B3Al5N8 (Pm)
functional: HSE06
calculated smallest direct gap: 5.157 eV

BiIn2GaSe6 (R3), +3.6% shear deformation between [11-20] and [0001]
functional: PBE
E_strain: 1.682 meV/atom
shearing stress: 0.553 GPa

CrTiNbN3 (P-3m1), +2.4% uniaxial deformation along [0001]
functional: PET-OMat-S (machine-learned potential)
mean atomic volume: 9.9 Å3/atom

HfSiO4 (hafnium silicate) (F-43m)
functional: PBEsol
CBM effective mass: 0.65 m₀